1. Ba2CaCuMn2F14 (C2/c): r2SCAN+U Cu local moment -0.76 μ_B, Mn local moment 3.25 μ_B